formula & space group & system & functional & remark & magnetic moment [μB/atom] \\
\hline
V3NbFe2 & P4/mmm & - & DFT (r2SCAN) & doubtful & 0.06 \\
MnAl & Pm-3m & - & DFT (LDA) & - & 0.95 \\
FeRh2In3 & P4/mmm & - & optB86b-vdW & not the ground state & 0.35 \\
La2NiPtO6 & C2/m & spins up-up-down & hybrid DFT (HSE06) & - & 0.07 \\
Y2MnIr4As3 & P-4m2 & - & MGGAC & not the ground state & 0.35 \\
MnFe8Ni3 & Pmmm & at 10 GPa & DFT-PBEsol & - & 2.00 \\
Co3Al4 & I4/mmm & +0.75% biaxial strain in the (001) plane & rVV10 & - & 0.38 \\
VAg3 & Pm-3m & - & WC & - & 0.87 \\
NbFe6Ge4Si2 & P6/mmm & - & DFT-PBEsol & doubtful & 0.00 \\
Fe2Rh5Pt & I4/mmm & -1.5% biaxial strain in the (001) plane & DFT (r2SCAN) & - & 1.04 \\
Cu2MnGeS2Te2 & C2 & - & DFT-PBEsol & - & 0.59 \\
Co9Cu5 & Amm2 & - & DFT-PBEsol & - & 1.01 \\